Q: What does r2SCAN+rVV10 give for Bi2O3 [Pa-3, no. 205]?
A: The theoretical bandgap energy is 2.90 eV.
As measured, Bi2O3 (α) has a band gap of 2.85 eV (indirect).

Task: estimate the HSE06 result for Pd7Se4 [P-43m, no. 215].
Answer: theoretical bandgap energy 0.00 eV

Q: What does HSE06 give for BaSe2 [I4/mcm, no. 140]?
A: The theoretical bandgap energy is 1.69 eV.

Q: What does r2SCAN give for V16AlSi14As17 [Cmm2, no. 35]?
A: The theoretical bandgap energy is 0.00 eV.

Task: estimate the HSE06+D3 result for MgHgCdZnTe4 [I-4, no. 82].
Answer: theoretical bandgap energy 1.89 eV

Q: What does HSE06 give for Zr8O8TeSe3S4 [P4mm]?
A: The theoretical bandgap energy is 1.31 eV.

Q: What does HSE06 give for Ca3GeO4(O2) [Cmc2_1, no. 36]?
A: The theoretical bandgap energy is 4.39 eV.

Task: estimate the TASK result for LaY3Hf2Ta2N10 [Pm, no. 6].
Answer: theoretical bandgap energy 1.14 eV

Task: estimate the an optimally tuned hybrid with spin-orbit coupling result for Cs7GeAs7S15 [P1, no. 1].
Answer: theoretical bandgap energy 3.47 eV

Q: What does HSE06 give for Ba2(BO3)I [P-3m1, no. 164]?
A: The theoretical bandgap energy is 5.27 eV.

Task: estimate the r2SCAN result for Mo6ZnGa3N2 [R32, no. 155].
Answer: theoretical bandgap energy 0.00 eV

Task: estimate the HSE06 result for LiUO2(AsO4)·4H2O [P4/n, no. 85].
Answer: theoretical bandgap energy 5.02 eV

Task: estimate the HSE06 result for ordered BeSe0.5S0.5 [Pna2_1, no. 33].
Answer: theoretical bandgap energy 4.31 eV

Task: estimate the HSE06 result for Sr5O2(AsO3)(AsO4) [P2_1, no. 4].
Answer: theoretical bandgap energy 4.90 eV

Q: What does HSE06 give for LiBrF4 [I-4, no. 82]?
A: The theoretical bandgap energy is 5.21 eV.

Task: estimate the HSE06 result for Sr9Bi2Te6 [P-31m, no. 162].
Answer: theoretical bandgap energy 0.87 eV